Formula; System; Method; Remark; Result
rutile cell of 8 TiO2 formula units in which germanium replaces 1 of the titanium atoms; (110) film at +2% biaxial strain, space group Cm, the ideal rutile cell's axes a ≤ b, single domain at 0 K and fixed strain; GGA-PBEsol; "the same calculation in r2SCAN+rVV10 missed its lab check; functionals disagree on whether it's polar; for one orientation of the dopants; the soft mode is very sensitive to the pseudopotentials; the cell is polar, so this may be a frozen ferroelectric's response; undoped rutile TiO2 comes out much too soft"; "effective out-of-plane k value over ±1 MV/cm 148; P(1 MV/cm) − P(0) along the film normal 12.99 μC cm⁻²; out-of-plane energy storage density at 1 MV/cm 5.17 J/cm³"
8-formula-unit anatase TiO2 cell containing 2 Dy_Ti and 1 oxygen vacancy (V_O); lowest-energy configuration found, relaxed to zero stress, space group P1, parent anatase axes with a ≤ b, single domain at 0 K and constant strain; DFT-LDA; "the same calculation in r2SCAN+rVV10 missed its lab check; the anatase cell is probably only metastable; the anatase cell is partly reconstructed"; "εr along b between E = −1 and +1 MV/cm 23.4; polarisation response to a 1 MV/cm field along b, in the less polarisable sense 1.93 μC cm⁻²; energy stored per unit volume in a 1 MV/cm field along the stiffer of the ±b directions 0.95 J/cm³; induced polarization ΔP at E = 1 MV/cm in the more polarizable sense of b 2.03 μC cm⁻²; charged energy density for a b-axis field of 1 MV/cm with the dielectrically softer polarity 1.02 J/cm³"